Calculated properties

Formula; Symmetry; System; Theory; Result
triclinic CaAg2ZnF8; P-1, triclinic; -; r2SCAN meta-GGA; formation energy -2.32 eV per atom
tetragonal Sr2PdAu4Ga3; P-4m2, tetragonal; -; r2SCAN meta-GGA; "mean Bader basin volume (Sr) 18.8 Å³; mean Bader basin volume (Pd) 21.1 Å³; mean Bader basin volume (Au) 26.2 Å³; mean Bader basin volume (Ga) 16.7 Å³"
CaZn2(O2)(PO4)2; C2/c; -; r2SCAN meta-GGA; elastic constant (C46) -3.1 GPa
cubic HfPtCuZn; F-43m, cubic; -; r2SCAN meta-GGA; "plasma frequency 5.13 eV; rms Fermi velocity 5.58 ×10⁵ m/s; resistivity times mean free path 10.8 ×10⁻¹⁶ Ω m²"
tetragonal TaNbAl2; P4/mmm, tetragonal; -; r2SCAN meta-GGA; "electrons per atom (filled shells, Ta 5d) 4.1; band centre from the Fermi level (filled shells, Ta 5d) -2.41 eV; electrons per atom (filled shells, Nb 4d) 4.4; band centre from the Fermi level (filled shells, Nb 4d) -2.48 eV; electrons per atom (filled shells, Al 3p) 2.2; band centre from the Fermi level (filled shells, Al 3p) -3.64 eV"
Rh3In2Ga; Cmmm; -; r2SCAN meta-GGA; calculated band gap 0.00 eV
NiIrB; Fdd2; -; r2SCAN meta-GGA; "elastic constant (C44) 41.6 GPa; elastic constant (C55) 126 GPa; elastic constant (C66) 51.2 GPa"
triclinic C14H12BBrF4O2; P-1, triclinic; -; r2SCAN+rVV10; calculated least direct gap 3.99 eV
monoclinic Am5S6; C2/m, monoclinic; -; r2SCAN+rVV10; formation energy -2.20 eV per atom
monoclinic Fe3Te3O9(TeO3); P21/c, monoclinic; -; r2SCAN+U; "electrons per atom (filled shells, Fe 3d) 5.8; band centre from the valence band top (filled shells, Fe 3d) -5.63 eV; electrons per atom (filled shells, Te 5s) 1.4; band centre from the valence band top (filled shells, Te 5s) -9.29 eV; electrons per atom (filled shells, Te 5p) 1.9; band centre from the valence band top (filled shells, Te 5p) -5.54 eV"
trigonal Ba2YV2F11; P32, trigonal; -; HSE06 hybrid DFT; calculated least direct gap 3.68 eV
Ba8AgIn2; C2/m; -; r2SCAN meta-GGA; formation energy -0.29 eV per atom
monoclinic Na2ZrMo3O12; C2/c, monoclinic; -; r2SCAN meta-GGA; "electron mass (along c) 2.2 m_e; electron mass (normal to the bc plane) 9.3 m_e; electron mass (along b) 20 m_e"
ZrMnZn11; C2/m; -; r2SCAN meta-GGA; "nearest neighbours (Zn–Zn) 2.52 Å; nearest neighbours (Mn–Zn) 2.54 Å; nearest neighbours (Zr–Zn) 3.01 Å"
cubic CaRh2Sn; Fm-3m, cubic; 119Sn nuclear gamma resonance (NGR) spectrum; r2SCAN meta-GGA; "isomer shift against CaSnO3 or SnO2 (Sn) 1.52 mm/s; quadrupole splitting (Sn) 0.00 mm/s"
tetragonal CaY2GeC; P4/mmm, tetragonal; -; r2SCAN meta-GGA; "plasma frequency 1.53 eV; rms Fermi velocity 5.32 ×10⁵ m/s; resistivity times mean free path 113 ×10⁻¹⁶ Ω m²; lowest plasma frequency 1.48 eV; highest plasma frequency 1.65 eV; resistivity times mean free path along best axis 102 ×10⁻¹⁶ Ω m²"